DFT results

Crystal	Symmetry	Theory	Result
SbAsTe3	R3c	r2SCAN+rVV10	calculated smallest direct bandgap minus fundamental bandgap of an isolated layer 0.09 eV; monolayer ionization potential 5.25 eV; vacuum level difference across the freestanding monolayer 0.63 eV; calculated band gap shift of the free-standing single layer relative to the bulk 0.84 eV; net magnetic moment per unit area of a freestanding monolayer 0 μB per nm²
SbSCl<sub>9</sub>	C2/m	r2SCAN+D4	calculated energy gap 2.13 eV